Computed values

With DFT (LDA), we obtain for tetragonal Ag2 Mg1 S4 Ti1 in I-4, no. 82 (remark: doubtful: it includes the strain energy of another functional's geometry) a formation energy of -0.91 eV/atom.

With DFT-PBEsol, we obtain for a (0 1 0)-oriented surface of orthorhombic Bi1 Ca1 Cu1 in Pnma, no. 62 (film thickness 11.5 Å) an electron affinity of 3.40 eV.

With DFT-r2SCAN, we obtain for a (1 0 0)-oriented surface of tetragonal Ag3 Si1 Te4 in I-42m, no. 121 (film thickness 12.3 Å) an ionization energy of 4.78 eV.

Calculations on neutral antisite silicon on the ruthenium sublattice (12-fold site) in cubic Ru7 Si6 Zr4 in Im-3m, no. 229 (34-atom host supercell, chemical potentials taken from the elemental phases) with DFT-PBEsol yield a formation energy of -0.81 eV.

Calculations on a (100) slab of Cu1 Hf1 Pt2 (~8 Å thick ({110} of the parent tetragonal lattice)) with DFT-PBEsol yield a calculated band gap of 0.00 eV.

With DFT (LDA), we obtain for a neutral Al-on-Ga antisite (site 3 of 5) in Ga7AlSb8 in Pmm2 (32-atom cell, from the pure elements) (remark: doubtful: it includes the strain energy of another functional's geometry) a formation energy of -0.09 eV.

Calculations on bismuth replacing tin in trigonal Ge5 Se5 Sn1 Te1 in P3m1, no. 156 (on 1 of 4 sublattice sites) with r2SCAN+rVV10+SOC (remark: doubtful: it includes the strain energy of another functional's geometry) yield a substitution energy of 0.90 eV.

With DFT-PBEsol, we obtain for the (001) surface of In3Ga2Te5 in I4/mmm (15.0 Å film) a density of states within about 0.2 eV of the Fermi level of 0.449 states/eV per atom.

With DFT-PBEsol, we obtain for a (1 0 0)-oriented surface of orthorhombic Ga2 Ir1 La5 in Pbam, no. 55 (film thickness 7.9 Å) a density of states within about 0.2 eV of the Fermi level of 1.107 states/eV per atom.

With HSEsol, we obtain for a (1 0 0)-oriented surface of tetragonal Hg1 Te5 Zn4 in I-4m2, no. 119 (film thickness 4.4 Å) a calculated smallest direct gap of 2.543 eV.

Calculations on monoclinic Ag7 Au1 Ge2 Sb1 in Cm, no. 8 with PET-OMAD-S (machine-learned potential) yield an elastic Debye temperature of 175.0 K.

Calculations on the (100) surface of NiCu2Si in I-4m2 (9.0 Å film) with DFT-PBEsol yield a density of states within about 0.2 eV of the Fermi level of 0.451 states/eV per atom.

With DFT-PBEsol, we obtain for fluorine replacing nitrogen in rock-salt indium nitride in Fm-3m, no. 225 (F doping level: 6.25%) a density of states within about 0.4 eV of the Fermi level of 0.091 states/eV per atom.

Calculations on a (0 1 0)-oriented surface of monoclinic Cu1 In1 S1 Te1 in Cc, no. 9 (film thickness 4.1 Å) with HSE03 yield an ionization energy of 5.55 eV.

Calculations on a sheet of AlSCl with DFT-PBEsol (remark: doubtful) yield an electron affinity of 4.32 eV.

With MACE-MPA-0 (machine-learned potential), we obtain for Fe substituting for Ti in Ti3Pt in Pm-3n (1 in 24) a substitution energy of 0.55 eV.

Calculations on a (1 0 1)-oriented surface of tetragonal Bi1 Lu2 O2 in I4/mmm, no. 139 (film thickness 10.9 Å) with DFT-r2SCAN (remark: doubtful) yield a work function of 2.55 eV.

Calculations on nitrogen replacing oxygen (site 3 of 6) in triclinic In2 O6 V1 Zn1 in P1, no. 1 (on 1 of 18 sublattice sites) with r2SCAN+D3(BJ)-ATM (remark: doubtful) yield a calculated widest gap near the Fermi level of 1.353 eV.

With DFT-r2SCAN, we obtain for a (0 1 0)-oriented surface of orthorhombic O1 Ti6 in Cmmm, no. 65 (film thickness 8.1 Å) a surface energy of 2.74 J/m2.

Calculations on sulfur replacing antimony in trigonal Au2 Ca2 P1 Sb1 in P3m1, no. 156 (on 1 of 9 sublattice sites) with DFT-HSE06 yield a density of states within about 0.4 eV of the Fermi level of 0.217 states/eV per atom.

Calculations on the (100) surface of Cs2NiBr5 in I4mm (11.3 Å film) with r2SCAN+rVV10 yield an ionization energy of 6.25 eV.

Calculations on Cd substituting for In in rock-salt InAs in Fm-3m (1 in 16) with DFT-PBEsol yield a density of states within about 0.4 eV of the Fermi level of 0.552 states/eV per atom.

Calculations on a (10-10)-oriented surface of hexagonal Ag3 Pt2 Sc3 in P-62m, no. 189 (film thickness 18.8 Å) with DFT-HSE06 yield a density of states within about 0.2 eV of the Fermi level of 0.533 states/eV per atom.

With DFT-r2SCAN, we obtain for inverse Heusler Mn₂RuSn in F-43m, no. 216 (remark: doubtful: the run may have ended in a false, metastable or unconverged electronic or spin state) a density of states within about 0.4 eV of the Fermi level of 0.420 states/eV per atom, a spin polarisation near the Fermi level of 19.02 % and a largest spin moment on one atom of 4.001 μB.